Simulation summary

We ran r²SCAN on ordered Mg0.5Zn1.5Zr (P4/mmm) and found that its reflectance (450 nm) is 50 %, its reflectance (550 nm) is 49 %, its reflectance (633 nm) is 51 % and its reflectance (650 nm) is 51 %.
When AuZn3 (P63/mmc) is calculated with r²SCAN, the mean Bader charge (Au) is -0.91 e and the mean Bader charge (Zn) is 0.30 e.
When ScNbH4 (P4/mmm) is calculated with r²SCAN, the resistivity times mean free path along worst axis is 33.2 ×10⁻¹⁶ Ω m².
We ran r2SCAN+rVV10 on C14H13NO4S (P2_1) and found that its field gradient Vzz (N) is -10.5 ×10²¹ V/m², its field gradient's asymmetry (N) is 0.27, its quadrupole coupling size (N) is 5.17 MHz, its highest NQR line (N) is 4.23 MHz, its field gradient Vzz (S) is 3.30 ×10²¹ V/m² and its field gradient's asymmetry (S) is 0.44.
When Sc6Ga2ON (Fm-3m) is calculated with r²SCAN, the mean Bader basin volume (Sc) is 12.0 Å³, the mean Bader basin volume (Ga) is 33.7 Å³, the mean Bader basin volume (O) is 12.0 Å³ and the mean Bader basin volume (N) is 13.8 Å³.
We ran r²SCAN on VFe2Ni9 (P4/mmm) and found that its field gradient Vzz (V) is 0.53 ×10²¹ V/m², its field gradient's asymmetry (V) is 0.00, its quadrupole coupling size (V) is 0.672 MHz, its highest NQR line (V) is 0.144 MHz, its field gradient Vzz (Fe) is -0.13 ×10²¹ V/m² and its field gradient's asymmetry (Fe) is 0.00.
We ran r²SCAN on PuTiO5 (C2/m) and found that its distance to the next valence band of its spin is 0.24 eV.
When Rb2PtAuO4 (Amm2) is calculated with r²SCAN, the magnetic moment is 0.00 μB per atom.